Computed values

amorphous InGaZnO_x (In/Ga/Zn molar ratio 3/2/1), O atom (bonded to 3 In and 1 Ga; 3.06 Å from the defect) at an O vacancy (charge 0; the missing O was bonded to 3 In and 1 Ga; nearest metals Ga at 1.4 Å, In at 1.8 Å, In at 2.3 Å, In at 2.9 Å and Ga at 3.7 Å) / r2SCAN meta-GGA (remark: not checked against measurements; a learned potential made the glass; the structure isn't a minimum in HSE06; with the core hole its sign may differ) / initial-state O 1s binding-energy shift (relative to its element's mean in the defect-free film): -0.41 eV / initial-state O 1s binding-energy shift (relative to the same atom without the defect): -0.17 eV
BO_ads on molybdenum (111) / r²SCAN+rVV10//rev-vdW-DF2 (remark: the same calculation in rev-vdW-DF2 missed its lab check) / formation energy (against BH3(g), H2O(g) and H2(g)): -3.02 eV
Ni3Si in No. 221, carbon trapped by the silicon vacancy / RPBE on rescaled r²SCAN geometries (remark: not checked against measurements) / log10 of the vacancies per host atom needed to trap half of the C (100 °C): -10.6 / log10 of the vacancies per host atom needed to trap half of the C (400 °C): -6.7 / log10 of the vacancies per host atom needed to trap half of the C (800 °C): -4.9
wurtzite-structure AlN with 16.7% of its cation sites occupied by Lu, zero stress, single Al40Lu8N48 SQS, monodomain state / DFT-LDA (remark: the same calculation in r2SCAN+rVV10 missed its lab check) / piezoelectric constant d33: 11.6 pm/V / piezoelectric constant d31: -4.7 pm/V / piezoelectric constant d15: -3.5 pm/V / piezoelectric constant d33,f of a clamped film (along c): 7.23 pm/V
Si, Ge_Si-Zn_Si, charge 0, spin 1, about Cs symmetry, nucleus: Ge with 3 Si at 2.37 to 2.40 Å and 1 Zn at 2.50 Å, part of the defect and with the most spin / PBEsol on HSE06 geometries (remark: the ground state is unsure; the isotropic part lacks core polarization) / isotropic ⁷³Ge hyperfine coupling a: -13.3 MHz / axial ⁷³Ge hyperfine coupling b (A∥ = a + 2b): -4.76 MHz
IrAl in No. 221, diffusion of interstitial S / r²SCAN+rVV10 on rescaled r²SCAN geometries (remark: not checked against measurements; the real crystal is probably full of vacancies, unlike this ideal one; the small cell strains the interstitial, raising its energy; the small cell strains the saddle, raising its energy) / migration barrier for diffusion in three dimensions (without zero-point energy): 0.78 eV / migration barrier for diffusion in three dimensions (with zero-point energy from r2SCAN): 0.77 eV
TaN(001)/a-HfO2/TaN(001) MIM structure with 4.8 added oxygen atoms per nm², Ta atom (bonded to 5 N at 2.22 to 2.29 Å; 4.5 Å into the electrode from the electrode's outer plane) in a stack / PBEsol ΔSCF on r²SCAN geometries (remark: atoms' shifts narrowly missed their lab check; one small model of the interface; the stack has a lower, rebuilt form) / difference of the Ta 4f binding energy from that of gaseous TaF5 (the solid's counted from the Fermi level, and the gas's from the vacuum level): -11.65 eV / core-level Ta 4f binding-energy shift (relative to the mean line inside the electrode): -0.26 eV / initial-state part of the Ta 4f shift (relative to the mean line inside the electrode): -0.33 eV / final-state (screening) part of the Ta 4f shift (relative to the mean line inside the electrode): 0.07 eV
cation-anion co-doped HfO2 (Sc on 12.5% of metal sites, F on 6.25% of anion sites) in the antipolar orthorhombic Pbca phase, 0 GPa, Hf28Sc4O60F4 quasirandom supercell, single configuration / HSE06 on r²SCAN+rVV10 geometries (remark: not checked against measurements) / energy relative to the polar Pca21 phase: -9.3 meV per formula unit
bare Ru(0001) surface, ordered monolayer of the amine C4H11N (R-NH2 → RNH2*, R = butyl) / r²SCAN+rVV10 on rev-vdW-DF2 geometries (remark: this kind of calculation missed its lab check) / packing density with the lowest energy per molecule (out of 3.97, 4.54 and 5.29): 3.97 molecules/nm²
a free-standing (001) film of 6 cation layers cut from θ (C2/m) Al2O3, indexed on a 11.8 × 2.9 × 5.6 Å cell, 2×1 cell, with 2 HCl taken up on each face per 34 Å² cell / r²SCAN+rVV10 (remark: not checked against measurements) / mean bond length in cation layer 1 (counted from the surface, mean of both faces): 1.882 Å / mean bond length in cation layer 2 (counted from the surface, mean of both faces): 1.851 Å / mean bond length in cation layer 3 (counted from the surface, mean of both faces): 1.851 Å
an extra Bi atom in fluorosilicate glass (SiOF) with 7% F, charge 0, mean over cells / HSE06 on r²SCAN geometries (remark: not checked against measurements; the glass is a bond-switching model; charge or spin leaves the guest in some cells) / barrier to migrate 10 Å from its lowest site: 2.09 eV
wurtzite AlN in P63mc, interstitial C, net spin 1 μB at charge -1 and 0 μB at charge -2, in a metastable form at charge -2 / HSE06 hybrid DFT / transition level above valence band (-1/-2): 4.62 eV / transition level below conduction band (-1/-2): 0.97 eV